Task: estimate the HSE12s result for Au2AgSn (P4/mmm) (remark: without LO-TO splitting).
Answer: ω_max(Γ) 134 cm^-1